Calculated properties

When silver bromide (Ag2Br3) (R-3c, No. 167) is calculated with DFT (PBE), the electronic DOS in a window of about ±0.2 eV centered on the Fermi energy is 1.113 states/eV per atom.